formula	space group	case	theory	remark	result
Cr1 Si1 Tb1	P4/nmm	-	PBEsol	4f moments left out	magnetization M 0.00 μB per atom
dolomite-type SrSn(BO3)2	R-3	-	r²SCAN	-	formation energy per atom -2.62 eV per atom
Rh	P-31m	-	r²SCAN	-	magnetization M 0.20 μB per atom
Be2 O4 Si1	Cc	ion: Cu, by: interstitial, directions: 1	HSE06 (on a learned potential's structures, which DFT didn't relax again where its forces were small, with any size correction from that potential's own relaxations, and in HSE06's lattice)	-	lowest barrier to long-range interstitial Cu migration with the HSE06 hybrid functional 2.09 eV